DFT results

r2SCAN meta-GGA predicts that Ga4Al2O9 [No. 165] has a ΔH_f of -2.48 eV/atom.
r²SCAN+rVV10 predicts that Mg2HgTe3 [No. 156] has a calculated Kane energy E_P of the lowest direct interband transition of 7.59 eV and a calculated absorption onset offset E_onset − E_g of 0.05 eV.
DFT (PBEsol) gives RbCeNi2As2 [No. 164] a resistivity of a square wire of width 8 nm at 300 K of 35.3 μΩ cm.
r²SCAN, for the best-conducting or the mean polarisation predicts that HfTa15O35 [Pm] (remark: above a zero of ε1 at 0.71 eV that is too damped to count) has a ħω_p of the lowest plasmon (most conductive polarisation or polarisation average) of 7.32 eV.
r²SCAN+rVV10 predicts that LaAgCdP2 [No. 156] has a net magnetization of 0.00 μ_B/atom.
HSE06 hybrid DFT gives Ca3SbN [Pm-3m] a calculated direct band gap of 1.10 eV, a theoretical density of 3.73 g/cc and an energy above the convex hull of competing phases of -144 meV/atom.
r²SCAN+rVV10 gives LaCuBi2 [No. 139] a free-carrier plasma frequency along the direction where it is highest of 5.41 eV and an intermediate plasma frequency ω_p normalized to the smallest ω_p of 2.5.
r²SCAN+rVV10 predicts that Bi2InS4I [No. 12] has a frequency of the lowest-lying optic mode at the zone centre of 40 1/cm, a highest Γ-point phonon frequency including LO–TO splitting of 291 1/cm and a mean wavenumber of the polar vibrational modes of 78 1/cm.